DFT results

otherwise clean Si(001)-(2×1) with one C substituent in the nearest equivalent top site unbonded to the site, reaction H* + H* → H2(g) (recombinative desorption) at neighbouring atoms of two dimers in one row (Si-H and Si-H), 2.36 nm² cell; rev-vdW-DF2//r2SCAN+rVV10 (remark: not checked against measurements; a bare dimer is flat rather than buckled in some state; a state with two lone dangling bonds may have a lower, spin-polarized form); reaction energy including product desorption: 1.55 eV; reaction energy to the adsorbed products, before desorption: 1.91 eV
diamond-cubic germanium in Fd3̄m, #227, substitutional Ba atom; DD-RSH-CAM (remark: a further charge may be stable; a charge may not be stable; this method missed its lab check); lowest stable charge state: -2 e
an isolated pair of neutral Ti and Ga atoms, lowest electronic state found; scalar-relativistic r2SCAN; energy of the second-lowest electron configuration found relative to the lowest at r = 2 Å: 0.51 eV; energy of the second-lowest electron configuration found relative to the lowest at r = 2.2 Å: 0.58 eV
amorphous HfO₂ with 6.7 OH per 100 Å² of surface, reaction O-H* + Ru(tmm)(CO)3 → O-Ru(CO)3(tmm·H)* (Ru(tmm)(CO)3 = tricarbonyl(trimethylenemethane)ruthenium) at a full inhibitor layer of butanethiol (bound by BuSH + OH* → C4H9S* + H2O; 3.3 per nm²), 1.19 nm² cell; ωB97M-V//r2SCAN+rVV10 (remark: not checked against measurements; one patch of a glass that a learned potential made); adsorbed-product state energy with respect to the isolated reactants: 0.84 eV
β-Si₃N₄(0001) with surface group densities of 6.0 nm⁻² for NH₂ and 6.0 nm⁻² for NH, etch step (*N)2(*NH)Ge(NH2) + HF(g) + H2O(g) → (*N)2(*NH)GeF + H2O(g) + NH3(g) (HF replacing NH2, with H2O as the proton's relay; Ge in place of the reacting Si atom), 1.50 nm² cell; transition-state theory on rev-vdW-DF2//r2SCAN+rVV10 (remark: r2SCAN+rVV10 missed its lab check on barriers); log10 of the rate constant in s⁻¹ for reaction from the adsorbed state at 25 °C: -1.4; log10 of the rate constant in s⁻¹ for reaction from the adsorbed state at 250 °C: 4.4; log10 of the rate constant in s⁻¹ for reaction from the adsorbed state at 600 °C: 7.5
SiO2 on Si(001), O atom (bonded to 2 Si at 1.63 Å with an angle of 127°; 2.7 Å from the defect's centre; 2.9 Å into the amorphous SiO2 from the interface) at a Si dangling bond (backed by three Si, a model of the Pb1 centre) with added OH (charge 0; 0.5 Å into the amorphous SiO2 from the interface) in a stack; HSE06 (remark: one small model of the interface); ground-state intrinsic atomic orbital (IAO) charge on the oxygen atom: -0.92 e
an isolated pair of neutral He and Tl atoms, lowest electronic state found, relative to the separate atoms; scalar-relativistic CCSD(T) (remark: not checked against measurements; lacks spin-orbit coupling, which matters here); E_int at R = 0.6 Å: 163.6 eV; E_int at R = 0.7 Å: 100.2 eV; E_int at R = 0.8 Å: 63.86 eV; E_int at R = 0.9 Å: 41.59 eV; E_int at R = 1 Å: 27.44 eV; E_int at R = 1.1 Å: 18.32 eV
the gas-phase reaction Sn(iPr)(NMe2)3 + H2O → Sn(iPr)(NMe2)2(OH) + HNMe2; PBE0-D3(BJ); modulus of the imaginary harmonic frequency of the transition structure: 912 cm⁻¹; length of the O-H bond being cleaved at the first-order saddle point: 1.237 angstrom; length of the Sn-N bond being cleaved at the first-order saddle point: 2.184 angstrom; RTS(N-H) for bond formation: 1.249 angstrom; RTS(Sn-O) for bond formation: 2.396 angstrom
clean Cu(111) surface, F atom (bonded to Ta; F-Ta 1.88 Å; one of 4 alike) of intact adsorbed TaF5, coverage 1.14 per nm²; r2SCAN on r2SCAN+rVV10 geometries; ground-state Bader charge of F: -0.66 e; Bader charge on F in the core-hole state, including the charge of the hole: 0.00 e; adsorbate's uptake of Bader electrons in response to core ionisation (overstates the charge transfer): 0.57
gaseous Si(CH3)3(OC(CF3)(CHC(CF3)(O))); PBE0-D3(BJ); permanent electric dipole moment: 2.51 D; highest occupied molecular orbital energy: -8.15 eV; calculated frontier orbital energy gap: 5.50 eV; E_ZPE: 468.5 kJ mol⁻¹; standard absolute entropy, 298 K: 601 J/(mol K)
nitrogen vacancy near the Al₂O₃/Al₀.₂₅Ga₀.₇₅N(0001) interface, 1.5 Å into the Al0.25Ga0.75N from interface 1, the Ga face, (0001), of Al0.25Ga0.75N against Al2O3, total charge +1, reaction: the N vacancy + H2 → 2 H on its cations; HISS (remark: one path at one site in one model; the H2 is bound to the site; the start is hardly a minimum; not checked against measurements); ΔE‡ (forward): 0.04 eV; ΔE = E_final − E_initial: -1.91 eV
Sn on Ga's site near the interface of amorphous SiO2 on amorphous InGaZnO4 (model 2), 6.3 Å into the amorphous InGaZnO4 from interface 1; TASK (remark: one site in one model; shallow levels aren't counted); stable charge state across the a-InGaZnO₄ band gap: 1 e
Si–O bond cleavage in Si(OH)F₂-OSiH₃ (a cluster model of SiO₂) by NH₂O⁻ in aqueous solution, 3 further explicit waters, etchant at 1 mol/L, associative path; ωB97M-V/SMD//B3LYP-D4 (remark: this method missed its lab check); reactant-complex free energy at 25 °C, referenced to the free reactants: -43.7 kJ mol⁻¹; Gibbs free energy of the first transition state (Si-O bond formation and 2 H transfers) relative to the separated reactants at 25 °C: -0.8 kJ mol⁻¹; G(first intermediate, adduct) − G(separated reactants) at 25 °C: -67.3 kJ mol⁻¹; Gibbs free energy of TS2 (Si–O bond formation) relative to the separated reactants at 25 °C: -22.2 kJ mol⁻¹; Gibbs energy ΔG of the 2nd intermediate (addition complex) relative to the infinitely separated reactants at 25 °C: -34.5 kJ mol⁻¹; free energy at 25 °C of the third activated complex (cleavage of the Si-O bond) with the separated reactants taken as zero: 6.9 kJ mol⁻¹
dissociative attachment process e + ZrF₄(PH₃) → F⁻ + ZrF₃(PH₃) in the gas phase; ωB97M-V//ωB97X-D3(BJ) (remark: not checked against measurements); thermodynamic threshold (T = 0 K): 3.38 eV
gaseous CuCl(OH2), name: aquachlorocopper; B2GP-PLYP-D3(BJ)//ωB97X-D3(BJ) (remark: not checked against measurements; the double hybrid and the other functionals disagree); adiabatic IP: 9.95 eV
Ge dangling bond with three Ge back-bonds in the near-interface region of Ge(001) covered by GeO₂, 1.5 Å into the Ge from interface 2, total charge 0, reaction: Ge-H → bare Ge + H in a nearby bond; HSE06 (remark: one path at one site in one model; may include a change elsewhere in the stack; more than one step, with one saddle converged; the products have a lower arrangement; not checked against measurements); energy of the transition state relative to the final state: 0.50 eV